First-principles data

formula; symmetry; system; theory; lowest ω_opt(Γ) (< 0 if imaginary) [cm⁻¹]
ordered MgSe0.5Te0.5; R-3m; +1% [1-100] uniaxial strain, lateral dimensions fixed; PET-OMat-S (machine-learned potential); 66.18